Computed values

## ZnS (P3m1)
r2SCAN shifted to the HSE06 gap results
direct absorption onset at α = 1 μm⁻¹: 3.41 eV
calculated optical absorption onset relative to E_g: 0.02 eV
direct absorption onset at α = 10 μm⁻¹: 4.56 eV
optical absorption coefficient for vertical transitions at a wavelength of 589 nm: 0.00 per μm
maximum theoretical PV efficiency for a 0.5-micrometer-thick absorber (direct absorption only): 1.6 %

## TaNb14Mo intermetallic (P4/mmm, no. 123)
r2SCAN results
remark: metallic, and in good metals electrons carry most of the heat
ratio of bulk modulus to shear modulus: 8.48
longitudinal wave speed c_L: 4.78 km s⁻¹
transverse sound velocity: 1.53 km s⁻¹
Debye-averaged speed of sound: 1.74 km s⁻¹
T_Debye: 198 K
minimal lattice thermal conductivity (k_min): 0.64 W m-1 K-1

## potassium sodium iron oxide K2Na4Fe2O5 (P42/mnm, no. 136)
r2SCAN+U results
calculated min. direct gap: 2.46 eV

## LaAu3Zn2 intermetallic (Cmcm, no. 63)
r2SCAN results
ΔE_f: -0.6 eV atom⁻¹

## CsMnPuF6 (P312)
r2SCAN+U results
mean Bader charge on cesium atoms: 0.94 e
mean Bader charge on manganese atoms: 1.64 e
mean Bader charge on plutonium atoms: 2.30 e
mean Bader charge on fluorine atoms: -0.81 e

## CaYCu2 (Amm2)
r2SCAN results
ΔE_f: -0.1 eV atom⁻¹

## AgBi2TeS3 (R-3m, no. 166)
r2SCAN+rVV10 results
calculated E_g^SOC: 0.00 eV

## Sc4NiRu2In intermetallic (R-3m, no. 166)
r2SCAN results
scandium 3d density of states at the Fermi energy per eV per scandium atom: 0.31
nickel 3d density of states at the Fermi energy per eV per nickel atom: 0.38
ruthenium 4d density of states at the Fermi energy per eV per ruthenium atom: 0.27
indium 5s density of states at the Fermi energy per eV per indium atom: 0.036
indium 5p density of states at the Fermi energy per eV per indium atom: 0.37